DFT results

rev-vdW-DF2 predicts that TiCl4/Ir(111), clean surface (adsorbed without dissociation, 0.98/nm²) has a shortest bond from adsorbate Ti to surface Ir of 2.39 Å.